DFT results

ordered Cd0.75Zn0.25Te in I-42m, (102) facet | the study of adsorption in HSE06+D4 (starting from r2SCAN+rVV10's structures) | oxygen adsorption energy E_ads at the HSE06-D4 level 2.00 eV | sulfur adsorption energy E_ads at the HSE06-D4 level 0.57 eV | HSE06-D4 adsorption energy of O relative to that of S 1.438 eV
V4W3 in I4/mmm, (110) facet | the study of adsorption in HSE06+D4 (starting from r2SCAN's structures) | oxygen adsorption energy E_ads at the HSE06-D4 level -2.612 eV
Zr5Ge3 in P6_3/mcm, (0001) facet | the study of adsorption in HSE06+D4 (starting from r2SCAN's structures) | oxygen adsorption energy E_ads at the HSE06-D4 level -3.57 eV
Ti2NbMo2 in I4/mmm, (001) facet | the study of adsorption in HSE06+D4 (starting from r2SCAN's structures) | oxygen adsorption energy E_ads at the HSE06-D4 level -2.536 eV
B20 RuGe in P2_13, (110) facet | the study of adsorption in HSE06+D4 (starting from r2SCAN+rVV10's structures) | oxygen adsorption energy E_ads at the HSE06-D4 level -0.02 eV | sulfur adsorption energy E_ads at the HSE06-D4 level -2.45 eV | HSE06-D4 adsorption energy of O relative to that of S 2.431 eV
Ti2CN in R-3m, (10-14) surface | the study of adsorption in HSE06+D4 (starting from r2SCAN's structures) | oxygen adsorption energy E_ads at the HSE06-D4 level 0.28 eV
AgCdAlTe3 in Cm, (010) surface | the study of adsorption in HSE06+D4 (starting from r2SCAN+rVV10's structures) | oxygen adsorption energy E_ads at the HSE06-D4 level 0.95 eV | sulfur adsorption energy E_ads at the HSE06-D4 level 0.10 eV | HSE06-D4 adsorption energy of O relative to that of S 0.853 eV
ordered InAs0.75P0.25 in P-43m, (100) facet | the study of adsorption in HSE06+D4 (starting from r2SCAN+rVV10's structures) | oxygen adsorption energy E_ads at the HSE06-D4 level 0.49 eV | sulfur adsorption energy E_ads at the HSE06-D4 level -0.96 eV | HSE06-D4 adsorption energy of O relative to that of S 1.455 eV
Mg2HgTe3 in Cc, (010) surface | the study of adsorption in HSE06+D4 (starting from r2SCAN+rVV10's structures) | oxygen adsorption energy E_ads at the HSE06-D4 level 0.89 eV | sulfur adsorption energy E_ads at the HSE06-D4 level 0.15 eV | HSE06-D4 adsorption energy of O relative to that of S 0.74 eV
HgZn2Te3 in Cc, (010) surface | the study of adsorption in HSE06+D4 (starting from r2SCAN+rVV10's structures) | oxygen adsorption energy E_ads at the HSE06-D4 level 1.98 eV | sulfur adsorption energy E_ads at the HSE06-D4 level 0.45 eV | HSE06-D4 adsorption energy of O relative to that of S 1.528 eV
Sc3Rh4Ga in R-3m, (01-18) facet | the study of adsorption in HSE06+D4 (starting from r2SCAN's structures) | oxygen adsorption energy E_ads at the HSE06-D4 level -2.01 eV